1. Al/Ir-terminated IrAl(110) with adsorbed AlH₃: rev-vdW-DF2 (remark: a bond is so stretched that an adsorbate may be little more than its pieces) shortest Al–Ir bond length between adsorbate and surface 2.45 Å, minimum Al-Al bond length between adsorbate and surface 2.84 Å, shortest H–Ir bond length between adsorbate and surface 1.64 Å, r(Al–H) within the adsorbate 1.58 Å